Calculated properties

- Bi₄InSe₇ in P3m1: r2SCAN+rVV10 enthalpy of formation -0.47 eV/atom
- Mn₂RhSn₃ in Cmmm: r2SCAN largest site-resolved magnetic moment 3.66 μ_B, net magnetization 0.00 T, unsigned degree of spin polarisation at E_F 0.00 %, magnetic energy difference ΔE = E_other − E_FM (lowest-energy other order) -123 meV per magnetic atom
- pyrochlore Tl₂Mn₂O₇: HSE06 calculated E_g^dir 1.79 eV
- YbAgSn in P6̄m2: r2SCAN+rVV10 crystal elongation from the Wulff construction 1, equilibrium morphology flatness 1.19, average surface energy of the equilibrium crystal shape 1.161 J/m², formation energy at a particle size of 5 nm -0.393 eV/atom, sphericity of the Wulff shape 0.95